Calculations on triclinic Ag5AsSe4 (space group P1) with r2SCAN + spin-orbit coupling (remark: The undoped crystal's own electrons and holes change the coefficient by 10 μV/K or more up to 10¹⁸ per cm³ at 900 K, and the second set's often at heavier doping and lower temperature too. Those values hang on the gap, and on giving electrons and holes the same relaxation time. r2SCAN usually makes a gap too narrow. HSE06 gives these bands a gap of 1.52 eV) yield a Seebeck coefficient at zero doping and 600 K with 1/τ(E) ∝ DOS(E) of -707 μV K⁻¹ and a Seebeck coefficient at zero doping and 900 K with 1/τ(E) ∝ DOS(E) of -477 μV K⁻¹. Calculations on electrons in CaSn(BO3)2 (space group R-3) with r2SCAN + spin-orbit coupling yield a Seebeck coefficient α for a doping density of 1e+18/cm³ at 900 K of -608 μV K⁻¹, a Seebeck coefficient α for a doping density of 1e+19/cm³ at 900 K of -410 μV K⁻¹, a Seebeck coefficient α for a doping density of 1e+20/cm³ at 900 K of -222 μV K⁻¹ and a Seebeck coefficient α for a doping density of 1e+21/cm³ at 900 K of -82 μV K⁻¹.